Calculated properties

## SnIrO4 (I41md), (110) surface, 4.6 Å film
PBEsol results
surface formation energy: 1.55 J/m2

## Ga3PAs2 (Imm2), (010) surface, 11.8 Å film
PBEsol results
surface formation energy: 0.70 J/m2